First-principles data

Within HSE, Co on C's site in 3C-SiC [F-43m] is found to have a distance from the Co atom to its nearest neighbour, C (charge +2) of 2.05 Å, a displacement of the Co atom from the lattice site (charge +2) of 1.45 Å, a distance from the Co atom to its nearest neighbour, Si (charge +1) of 2.08 Å and a displacement of the Co atom from the lattice site (charge +1) of 1.36 Å.